Simulation summary

Within GGA-PBEsol, InB2N3 (space group P3m1, trigonal) is found to have a cell volume per atom of 8.7 A^3/atom.
Within HSE, a sheet of CrVCl6 (-1% uniaxial strain in its plane, at right angles to a shortest lattice vector) is found to have an electron affinity χ of 4.95 eV.
A sheet of PtHfS2Te2 (+0.75% uniaxial strain along a shortest lattice vector) was studied in PET-OMat-S (machine-learned potential), where its strain energy Es equals 0.373 meV/atom and its in-plane uniaxial stress (+ tensile, − compressive) equals 0.429 N/m.
Within PBE+D3(BJ), MoW3Se8 (space group Pmm2, orthorhombic) (+4.5% biaxial strain in the (010) plane) is found to have an electron effective mass of 0.55 m₀.
CrLaTeO6 (space group P-31c, trigonal) was studied in PBE+U, where its E_form equals -2.56 eV/atom.
Within MACE-MPA-0 (machine-learned potential), Ge2SnTiO6 (space group R3m, rhombohedral) is found to have a bulk modulus of 83 GPa.
Zn3Hg3OTe5 (space group P3m1, trigonal) was studied in r²SCAN, where its density ρ equals 6.906 g/cm^3, its nearest-neighbor distance averaged over all atoms equals 2.579 Å, its unit cell dimension a equals 4.347 Å, its unit cell dimension c equals 21.33 Å and its average distance from the O site to its 4 nearest neighbors equals 2.442 Å.
2H-GaP (on the lattice of AlP) was studied in revPBE+D3(BJ), where its Voigt–Reuss–Hill shear modulus equals 49.49 GPa, its VRH Young's modulus equals 126.8 GPa, its elastic constant C11 equals 169.1 GPa, its elastic constant C12 equals 68.11 GPa and its elastic constant C13 equals 48.75 GPa. In the lab, unstrained GaP (F-43m) shows a shear modulus of 56.5 GPa and a Young's modulus of 139 GPa (polycrystal, 298 K).
Within GGA-PBEsol, NbZrSn2O6 (space group Pmm2, orthorhombic) is found to have a cell volume per atom of 13.9 A^3/atom.
V2WHfO8 (space group Cmmm, orthorhombic) (spins ferromagnetic) was studied in LDA (remark: doubtful: it includes the strain energy of another functional's geometry), where its E_form equals -2.85 eV/atom.
thortveitite-type Mg2As2O7 (space group C2/m, monoclinic) was studied in LDA, where its theoretical energy band gap equals 3.28 eV.
TiZr2NbSi4 (space group Pmm2) was studied in PET-OMat-S (machine-learned potential), where its cell volume per atom equals 16.8 A^3/atom.
InGa3Sb4 (space group P3m1) was studied in PET-OMat-S (machine-learned potential), where its Voigt–Reuss–Hill shear modulus equals 22.93 GPa, its VRH Young's modulus equals 57.89 GPa, its elastic constant C11 equals 72.26 GPa, its elastic constant C12 equals 28.17 GPa, its elastic constant C13 equals 19.59 GPa and its elastic constant C33 equals 86.42 GPa.
Si2GeSn (space group P3m1, trigonal) (+1.6% uniaxial strain along [11-20]) was studied in GGA-PBEsol, where its cell volume per atom equals 24.2 A^3/atom.
Within r²SCAN, Sn2PdAu5 (space group Pmm2, orthorhombic) is found to have a cell volume per atom of 18.5 A^3/atom.
Ni2Cu2O3 (space group Fddd, orthorhombic) was studied in PBE+U, where its magnetic moment equals 0.00 μB/atom.
Within GGA-PBE, MnP-type PtSi (-1% uniaxial strain along [100]) is found to have a D(E) averaged from about 0.2 eV below to about 0.2 eV above EF of 0.230 states/eV per atom.
Within GGA-PBE, AlScO3 (space group C2/m, monoclinic) is found to have an average distance from the Al site to its 4 nearest neighbors of 1.797 Å.
Zr3SrBa2O9 (space group Amm2, orthorhombic) (on the lattice of Ba2SrTi3O9) was studied in GGA-PBEsol, where its nearest-neighbor distance averaged over all atoms equals 2.127 Å and its average distance from the Zr site to its 6 nearest neighbors equals 1.985 Å.
AlScB2N4 (space group P1, triclinic) (P1 order with 56% unlike pairs) was studied in HSEsol (remark: doubtful: the cells may differ in a second way, such as a distortion that only some of them made, so their differences needn't come from the stated change), where its theoretical energy band gap equals 3.25 eV.
Within GGA-PBEsol, Co4ZrSrGe4 (space group C2/m, monoclinic) (+0.75% biaxial strain in the (010) plane) is found to have a largest Ge–ligand distance in the first coordination shell of 2.595 Å and an εzz (z normal to the (010) plane) of -0.678 %.
InAl3P4 (space group P-43m, cubic) (+1% uniaxial strain along [001]) was studied in PBE+D3(BJ), where its strain energy Es equals 0.522 meV/atom and its stress along the uniaxial loading direction (positive for tension) equals 0.776 GPa.
Within LDA, GaAl2As2Sb (space group P3m1) (on the lattice of GaAl2P2Sb) is found to have a bulk modulus of 90 GPa.
Mg2HgZnTe4 (space group Cm) was studied in PET-OMat-S (machine-learned potential), where its softest optical mode frequency at q = 0 (negative if unstable) equals 25.69 cm⁻¹.